Calculated properties

With HISS, we obtain for a Si dangling bond (backed by two Si and one Ge, a model of the Pb1 centre) near the interface of SiO₂ on strained Si₀.₅Ge₀.₅(001), lattice-matched in-plane to Si (1.0 Å into the Si0.5Ge0.5 from interface 1, total charge +1, reaction: Si-H + H in a bond of the channel → bare Si + H2) (remark: one path at one site in one model; the reactants have a lower arrangement; the same calculation in HSE06 missed its lab check) a ΔE of the initial state vs. lone neutral DB, free H₂ and one hole at E_VBM(Si₀.₅Ge₀.₅) of 0.17 eV.